{"compound": "3C-SiC (F-43m) with V on 3.12% of the C sites (1.5×10²¹ cm⁻³)", "system": "periodic array of neutral dopants, at the undoped r2SCAN lattice, site symmetry 3m, no spin-orbit coupling", "method": "HSE06 on r²SCAN geometries", "remark": "not checked against measurements; the conduction band edge is ill-defined", "shift on doping of the fourth-lowest level into which the conduction band edge splits (majority spin) [eV]": 0.708, "spectral weight of the fourth-lowest level into which the conduction band edge splits (majority spin) [%]": 17}
{"compound": "2H-phase WSe₂ (P63/mmc) with 6.25% substitution of F for Se (dopant density 2.0×10²¹ cm⁻³)", "system": "bulk van der Waals crystal, ordered neutral dopants, lattice fixed at undoped-host r2SCAN+rVV10 values, m (Cs) site, without spin-orbit coupling", "method": "HSE06 on r²SCAN+rVV10 geometries", "remark": "not checked against measurements; another form is close in energy, and other methods may prefer it", "shift on doping of the fourth-lowest level into which the conduction band edge splits (majority spin) [eV]": 0.281, "spectral weight of the fourth-lowest level into which the conduction band edge splits (majority spin) [%]": 13}
{"compound": "4H-SiC (P63mc) with O on 6.25% of the Si sites (3.0×10²¹ cm⁻³)", "system": "periodic array of neutral dopants, site beside 4 C (quasi-cubic), at the undoped r2SCAN lattice, site symmetry m, no spin-orbit coupling", "method": "TASK on r²SCAN geometries", "remark": "not checked against measurements; the structure may be peculiar to so small a cell; another form is close in energy, and other methods may prefer it; the conduction band edge is ill-defined", "shift on doping of the fourth-lowest level into which the conduction band edge splits [eV]": 0.858, "spectral weight of the 4th-lowest sublevel of the split conduction band minimum [%]": 9}